CaNb₂O₃(PO₄)₂ (C2/c, #15), temp. 300 K / r²SCAN / frequency below which heat is carried in 100 nm grains (50%) 83 cm-1 / frequency below which heat is carried in 100 nm grains (90%) 319 cm-1